hybrid DFT (HSE06) run on Hg2MgTe3 in I4/mmm finished: lowest optical-branch frequency at the BZ center (negative for an imaginary mode) = 24.09 cm^-1
MACE-MPA-0 (machine-learned potential) run on Nb1 O4 Ta1 in Pmn2₁ finished: lowest optical-branch frequency at the BZ center (negative for an imaginary mode) = 66.66 cm^-1
DFT (r2SCAN) run on La4 Li3 Rh1 in Pmm2 finished: lowest optical-branch frequency at the BZ center (negative for an imaginary mode) = 24.11 cm^-1
DFT (PBEsol) run on La2 Mo4 O15 in P2₁/c, +1% biaxial strain in the (001) plane, other dimensions held finished: lowest optical-branch frequency at the BZ center (negative for an imaginary mode) = 35.08 cm^-1